Calculated properties

r²SCAN gives Tc5Si3 (I4/mcm) (spin-orbit: if heavy) a logarithmic mean energy of the phonons that couple in r2SCAN, with any correction for spin-orbit coupling of 15.8 meV, a London penetration depth without defects in r2SCAN, with any correction for spin-orbit coupling of 95 nm, a coherence length without defects in r2SCAN, with any correction for spin-orbit coupling of 13 nm, a spread of the superconducting gap over the Fermi surface in r2SCAN, with any correction for spin-orbit coupling of 36 % and a product of λ and the phonons' mean square energy in r2SCAN, with any correction for spin-orbit coupling of 386 meV².

phonons alone in r2SCAN, at 300 K gives LiMgTi2VC2O3 (R3m) (spin-orbit: if heavy) a phonon-limited resistivity at 300 K in r2SCAN, with any correction for spin-orbit coupling of 77.38 μΩ cm and a mean free path of electrons at 300 K in r2SCAN, with any correction for spin-orbit coupling of 3.7 nm.